Computed values

Within DFT (LDA), LiCu3 (Pm-3m, no. 221) is found to have a Poisson's ratio (Hill average) of 0.348, a longitudinal speed of sound in a polycrystal of 5.111 km/s, a transverse speed of sound in a polycrystal of 2.468 km/s and an elastic Debye temperature of 374.2 K.
In3Ba (Pm-3m, no. 221) was studied in DFT (LDA), where its Poisson's ratio (Hill average) equals 0.250, its longitudinal speed of sound in a polycrystal equals 3.248 km/s, its transverse speed of sound in a polycrystal equals 1.875 km/s and its elastic Debye temperature equals 203.2 K.
Ta2Mg2O7 (Fd-3m, no. 227) was studied in DFT-PBEsol, where its Poisson's ratio (Hill average) equals 0.242, its longitudinal speed of sound in a polycrystal equals 6.340 km/s, its transverse speed of sound in a polycrystal equals 3.700 km/s and its elastic Debye temperature equals 533.6 K.
TiGeO4 (Cmmm) was studied in DFT-r2SCAN (remark: doubtful: two programs disagree under PBEsol), where its Poisson's ratio (Hill average) equals 0.267 and its longitudinal speed of sound in a polycrystal equals 9.009 km/s.